cyclo-CH2CH2CH2CH2CHCH/Ti5Si3(0001) (Si/Ti termination) / rev-vdW-DF2 (remark: the program warned about an electronic state) / shortest bond from adsorbate C to surface Ti: 2.17 Å / shortest bond from adsorbate H to surface Ti: 1.96 Å / shortest bond from adsorbate C to surface Si: 2.37 Å / longest C-C bond length within the adsorbate: 1.54 Å